Computed values

Q: What does HSE give for WTa5Al2 in P-4m2?
A: The formation energy is -0.1 eV per atom.

Task: estimate the HSE result for PbHOBr in P63mc.
Answer: calculated minimum vertical band gap 3.996 eV and hole conductivity effective mass (directional harmonic mean) 1.599 m_e

Q: What does TM give for Pt3O8 in R-3 (biaxially strained by +2% in the (0001) plane, cell otherwise fixed)?
A: The electronic DOS in a window of about ±0.4 eV centered on the Fermi energy is 0.672 states/eV per atom, the elastic strain energy is 7.554 meV atom⁻¹ and the average in-plane stress (tensile positive) is 5.904 GPa.

Q: What does CHGNet 0.3.0 (machine-learned potential) give for ordered MgSe0.125Te0.875 in Pmm2 (+1.5% [010] uniaxial strain)?
A: The mean atomic volume is 34 Å³ per atom.

Q: What does HSEsol give for C3H5N9 in P-1 (biaxially strained by +3% in the (001) plane, cell otherwise fixed)?
A: The calculated band gap is 4.7 eV.

Q: What does PET-MAD-S 1.6+D3(BJ) (machine-learned potential) give for C20H20S2 in P-1 (remark: without LO-TO splitting)?
A: The top zone-centre optical mode is 3166 cm⁻¹.

Task: estimate the HSE result for BaMo2O4 in Imma (remark: doubtful: it includes the strain energy of another functional's geometry).
Answer: formation energy -2.0 eV per atom

Task: estimate the GGA-PBEsol result for TaWNiAl5 in Pmm2.
Answer: lowest zone-center optical phonon frequency (negative if imaginary) 109.1 cm⁻¹

Task: estimate the SevenNet-0 (machine-learned potential) result for molybdenum mononitride (MoN) in Pnma.
Answer: compression modulus 345 GPa
Experimentally, MoN (δ, hexagonal) has a bulk modulus of 345 GPa.

Task: estimate the r²SCAN+SOC result for BiRuO3 in Pm-3m.
Answer: electronic DOS in a window of about ±0.2 eV centered on the Fermi energy 0.643 states/eV per atom, maximum atom-resolved spin moment 0.930 Bohr magnetons and maximum absolute local orbital moment 0.074 Bohr magnetons

Q: What does HSE give for La2LuSn2 in Immm?
A: The mean atomic volume is 32 Å³ per atom.

Task: estimate the r²SCAN result for Sr4AuZn3 in Pmm2 (-3% (001) biaxial strain) (remark: doubtful).
Answer: elastic strain energy 6.899 meV atom⁻¹